DFT (PBEsol) predicts that V4Ru4Ir5 [I4/m] has a ΔE_f of -0.31 eV per atom.
HSEsol gives Mn4LiCo7Si4 [Fd-3m] (long dopant–dopant distance) (remark: doubtful: it includes the strain energy of another functional's geometry) a pair interaction energy E_int (negative values indicate attraction) of -0.093 eV.